Calculated properties

[DFT-r2SCAN] dangling bond of Si3≡Si• type near the Si(001)/HfSiO4 interface, 0.5 Å into the Si from interface 2, the lower (001) face of Si against HfSiO4, total charge +1, reaction: Si-H → bare Si + H in a nearby bond (remark: one path at one site in one model; the same calculation in HSE06 missed its lab check): transition-state energy relative to the neutral passivated site and a hole at the Si valence-band maximum = 2.38 eV, EFS relative to neutral passivated site + hole at Si VBM = 1.88 eV